HSE06 ΔSCF on r²SCAN+rVV10 geometries predicts that an O atom (in C5H5O3Ru; bonded to 2 O) of the adsorbed product of the step O-Ru(C5H5)* + O3 → O-Ru(C5H5O3)* (earlier: RuCp2 binds at O-H and loses Cp as CpH) on α-cristobalite SiO$_{2}$(101) surface with 4.9 single silanol groups per nm² (surface concentration Γ = 0.61 nm⁻²) (remark: its lab check passed, but had no case like this; the product may have lower forms; less sure, as electrons probably drifted into a level that the hole pulls down) has an E$_{B}$(O 1s) (adsorbate-free surface E$_{vac}$ = 0, calibrated to one experimental line) of 540.48 eV and a ΔE$_{B}$(O 1s) relative to the substrate line of 2.53 eV. PBEsol ΔSCF on r²SCAN+rVV10 geometries gives an O atom (in C12H10Co2O6; bonded to C, and to Zr of the surface) of reacted dicobalt hexacarbonyl tert-butylacetylene (rearranged) on hydroxylated monoclinic ZrO2(-111), with 4.5 bridging OH per nm² (coverage 0.75 per nm²) (remark: its lab check passed, but had no case like this; other products may be lower) an E$_{B}$(O 1s) (adsorbate-free surface E$_{vac}$ = 0, calibrated to one experimental line) of 536.46 eV and a ΔE$_{B}$(O 1s) relative to the substrate line of 1.63 eV. r²SCAN ΔSCF on r²SCAN+rVV10 geometries gives a surface O atom (bonded to 2 Hf, and to Si of the adsorbate; 0.6 Å below the adsorbate-free surface's top heavy atom) beside reacted SiI4 (split into I3Si (on Hf and O) and I (on Hf)) on surface-hydroxylated m-HfO$_{2}$($\bar{1}$11) (2.3 OH_t and 2.3 OH_br per nm²) (surface concentration Γ = 0.76 nm⁻²) (remark: its lab check passed, but had no case like this; other products may be lower) an E$_{B}$(O 1s) (adsorbate-free surface E$_{vac}$ = 0, calibrated to one experimental line) of 536.55 eV, a ΔE$_{B}$(O 1s) relative to the substrate line of 1.35 eV, an initial-state contribution to the substrate-referenced oxygen 1s binding-energy shift of 0.93 eV and a final-state relaxation term in BE(O 1s) − BE(substrate O 1s) of 0.42 eV. HSE06 ΔSCF on r²SCAN+rVV10 geometries gives a surface O atom (bonded to H and 2 Al, and to Al of the adsorbate; level with the adsorbate-free surface's top heavy atom) beside the adsorbed product of the step O-AlMe(OiPr)* + H2O → O-Al(OH)(OiPr)* + CH4 (earlier: AlMe2(OiPr) monomer binds at O-H and loses Me as CH4) on hydroxylated (0001) surface of α-Al$_{2}$O$_{3}$ with a bridging OH density of 15.3 nm⁻² (surface concentration Γ = 0.73 nm⁻²) (remark: its lab check passed, but had no case like this; the product may have lower forms) an E$_{B}$(O 1s) (adsorbate-free surface E$_{vac}$ = 0, calibrated to one experimental line) of 536.16 eV and a ΔE$_{B}$(O 1s) relative to the substrate line of 2.00 eV. PBEsol ΔSCF on r²SCAN+rVV10 geometries predicts that a surface O atom (bonded to H and 2 Zn; donating an H bond to O; 0.1 Å above the adsorbate-free surface's top heavy atom) beside intact adsorbed C2H4 on hydroxylated wurtzite ZnO(0001) surface with 5.6 OH per nm² in bridge sites (surface concentration Γ = 0.92 nm⁻²) (remark: the slab has an unscreened polarization field; the slab's own field lowers the top's lines by roughly 0.2 eV against the substrate's; a bond of the surface opens) has an E$_{B}$(O 1s) (adsorbate-free surface E$_{vac}$ = 0, calibrated to one experimental line) of 533.97 eV and a ΔE$_{B}$(O 1s) relative to the substrate line of 0.45 eV. HSE06 ΔSCF on r²SCAN+rVV10 geometries predicts that a surface O atom (bonded to 3 La, and to Si of the adsorbate; 0.7 Å above the adsorbate-free surface's top heavy atom; one of 2 alike) beside reacted Si2Cl6 (split into Cl4Si2 (on La and O) and 2 × Cl (on La)) on pristine (0001) facet of hexagonal-phase La$_{2}$O$_{3}$ (surface concentration Γ = 0.83 nm⁻²) (remark: its lab check passed, but had no case like this; other products may be lower; a little less sure, as it converged slowly) has an E$_{B}$(O 1s) (adsorbate-free surface E$_{vac}$ = 0, calibrated to one experimental line) of 535.38 eV.